Within r2SCAN, GaBr2I (P6_3/mmc, No. 194) ((11-20)-plane biaxial strain: -1%) is found to have an average volume per atom of 41.1 Å³ per atom.

Within HSE06, In2GaBP4 (Pm, No. 6) is found to have a calculated band gap of 1.13 eV.

Mg2GaSi (Amm2) (-2.25% uniaxial strain along [100]) was studied in SevenNet-l3i5 (machine-learned potential), where its average volume per atom equals 19.5 Å³ per atom.

Within LDA, SnSe (P3m1, No. 156) (remark: doubtful: it relaxed to a cell whose proportions differ from the given one's by over 8%; without LO-TO splitting) is found to have a highest phonon wavenumber at q = 0 (without LO–TO splitting) of 163 1/cm.

BaY2S2Se2 (Cccm) was studied in r2SCAN, where its calculated lowest direct band-gap energy E_dir equals 2.691 eV.

Within r2SCAN, AuIr5Cr2 (I4/mmm, No. 139) is found to have a calculated band gap of 0.00 eV.

Within PBEsol+DMFT, hexagonal Co3N is found to have a largest persistent d-electron local moment in the paramagnet of 0.519 μB, a maximum instantaneous local moment of a d shell of 1.554 μB and a quasiparticle mass enhancement of 2.070.

Within HSE06+BSE, Al4SrO7 (C2/c, No. 15) ((001) in-plane biaxial strain of +2%, no out-of-plane cell relaxation) is found to have a n(589 nm) with excitonic effects of 1.716. In experiments on unstrained Al4SrO7 (C2/c), the refractive index is 1.614 (at 589 nm, least principal value).

Within PBEsol, Al8N5P3 (P3m1) is found to have a compression modulus of 127 GPa.

Within HSE06, In2NaRbSi2 (P4mm, No. 99) is found to have a calculated band gap of 0.00 eV.

beta-MoB2 (R-3m) was studied in PBEsol, where its average DOS within approximately ±0.2 eV of the Fermi level equals 0.307 states/eV per atom.

Within PBEsol, CuBS2 (I-42d, No. 122) ((110)-plane biaxial strain: +2%) is found to have a static k value of 9.9.